compound & space group & case & method & remark & calculated band gap [eV] \\
\hline
Sc4TiN5 & I4/mmm & (110) facet, 6.6 Å thick & HSEsol & - & 0.0 \\
NbWMo4 & Cmm2 & (100) facet, 4.7 Å thick & hybrid DFT (HSE06) & - & 0.0 \\
IrCo2 & P-6m2 & (11-20) facet, 3.9 Å thick & hybrid DFT (HSE06) & not the ground state & 0.0 \\
AsS2 & C2 & 2D slab, thickness 1 layer & HSE06+D3 & - & 3.2 \\